Simulation summary

- bond cleavage in adsorbed SiH2F yielding SiHF* + H* on the Mo/Si termination of tetragonal MoSi2(110): rev-vdW-DF2 (remark: not checked against measurements) surface reaction energy ΔE, each adsorbate in its own cell -0.07 eV
- otherwise H-covered Si(001)-2×1, reaction SiH3CH3(g) → SiH2CH3* + H* (dissociative adsorption) at the two atoms of one dimer (bare Si and bare Si), 2.36 nm² cell: transition-state theory on rev-vdW-DF2//r²SCAN+rVV10 (remark: r2SCAN+rVV10 missed its lab check on barriers) log10 k (s⁻¹) for barrier crossing from the adsorbed state, 800 °C 10.5, log10 k (s⁻¹) for barrier crossing from the adsorbed state, 1000 °C 10.7
- amorphous In-Ga-Zn-O (In:Ga:Zn = 10:1:1), Zn atom (bonded to 5 O; 2.34 Å from the defect) at an O vacancy holding two H (charge +2; as one H on metal and a hydroxyl; the missing O was bonded to 2 In, 1 Ga and 1 Zn; nearest metals In at 2.1 Å, Zn at 2.2 Å, In at 2.2 Å, Ga at 2.4 Å and Ga at 3.7 Å): r2SCAN meta-GGA (remark: not checked against measurements; a learned potential made the glass; without the cell's charged background, about 0.2 eV higher per unit of positive charge; with the core hole its sign may differ) initial-state Zn 1s core-level binding energy shift relative to the Zn average in the defect-free film -0.35 eV, Zn 1s BE shift (initial state only, same atom, defective minus pristine) 0.14 eV
- amorphous In-Ga-Zn oxide (In:Ga:Zn = 1:3:2), O atom (bonded to 2 Ga and 1 Zn; 2.72 Å from the defect) at interstitial H (charge +1; as a hydroxyl; nearest metals Zn at 2.5 Å, In at 2.7 Å, Zn at 2.8 Å, Ga at 3.0 Å and Zn at 3.0 Å): LAK on r²SCAN geometries (remark: such values missed their lab check; a learned potential made the glass) ¹⁷O NMR quadrupolar coupling parameter C_Q 5.01 MHz